* Ca-alloyed rock-salt MgO containing 2 Ca in place of Mg per 16 formula units, one quasi-random cell, stress-free, space group Fmmm, pseudocubic axes a ≤ b ≤ c: PBEsol on r²SCAN+rVV10 geometries (remark: not checked against measurements) site-averaged aa component of the Ca Born effective charge tensor 2.31 e, site-averaged b-axis Born effective charge of calcium 2.31 e, mean cc component of the Born effective charge tensor of Ca 2.28 e, site-averaged aa component of the Mg Born effective charge tensor 1.99 e, site-averaged b-axis Born effective charge of magnesium 1.99 e, mean cc component of the Born effective charge tensor of Mg 2.00 e